First-principles data

According to DFT (r2SCAN), CuAg₂Zn [No. 44] has a nearest neighbours (Cu–Zn) of 2.48 Å, a nearest neighbours (Cu–Ag) of 2.69 Å and a nearest neighbours (Ag–Zn) of 2.70 Å.
At the DFT (r2SCAN) level, Co₃RuIr₄ [No. 123] shows a nearest neighbours (Co–Ir) of 2.57 Å and a nearest neighbours (Ru–Ir) of 2.67 Å.
According to DFT (r2SCAN), MgHgS2 [R-3m] has a nearest neighbours (Hg–S) of 2.31 Å and a nearest neighbours (Mg–S) of 2.61 Å.
According to DFT (r2SCAN), NiAs-type CuSn [P63/mmc] has a nearest neighbours (Cu–Cu) of 2.51 Å and a nearest neighbours (Cu–Sn) of 2.70 Å.